Simulation summary

| crystal | functional | remark | result |
|---|---|---|---|
| P42/nmc ZrO2(100) on F-43m GaSb(110) | r2SCAN+rVV10 | - | work of separation 0.897 J/m²; shortest distance across 1.83 Å; interface dipole -1.61 eV |
| Fddd TiSi2(001) on Pm-3m RuAl(110), fit 3 | r2SCAN+rVV10 | - | work of separation 4.75 J/m²; shortest distance across 2.27 Å; contact potential -1.17 eV |
| Cu3Au-type NbIr3(100)/hexagonal MgTe(11-20) junction | r2SCAN+rVV10 | this method failed a lab check: work of separation | work of separation 2.55 J/m² |
| cubic Mo3Ga(100)/orthorhombic GeAsSe(001) junction | r2SCAN+rVV10 | this method failed a lab check: work of separation | work of separation 2.26 J/m² |
| orthorhombic SrSn(001)/tetragonal CuAl2(101) junction | r2SCAN+rVV10 | - | work of separation 1.41 J/m²; shortest distance across 2.70 Å; contact potential -1.22 eV |
| P6422 TaSi2(0001) on I4/mcm Ta2B(001) | r2SCAN+rVV10 | - | work of separation 4.69 J/m²; shortest distance across 2.11 Å; contact potential -0.939 eV |
| cubic Ir(111)/cubic ZrC(100) junction | r2SCAN+rVV10 | - | work of separation 3.69 J/m²; shortest distance across 2.10 Å; contact potential 1.48 eV |
| P-3m1 SrZn2As2(0001) on Fm-3m Rb2TeCl6(111) | r2SCAN+rVV10 | - | work of separation 0.352 J/m²; shortest distance across 2.90 Å; interface dipole 0.939 eV |
| P-3m1 Ge2As2Te5(0001) on R-3 CrGeTe3(0001) | r2SCAN+rVV10 | - | work of separation 0.320 J/m²; shortest distance across 3.97 Å; interface dipole -0.495 eV |
| P63/mmc Co(0001) on P63mc ZnO(0001)A | r2SCAN+rVV10 | this method failed a lab check: work of separation | work of separation 2.35 J/m² |
| Pm-3n V3Sb(100) on Pm-3m MgAg(100) | r2SCAN+rVV10 | - | work of separation 2.27 J/m²; shortest distance across 2.49 Å; contact potential -0.755 eV |
| La2O3(0001) (A-type sesquioxide structure)–Pd(111) interface | r2SCAN+rVV10 | this method failed a lab check: a work of adhesion's change between two substrates | work of separation 1.26 J/m²; work of adhesion (at most twice the metal's surface energy) 1.26 J/m²; contact angle 110 degrees |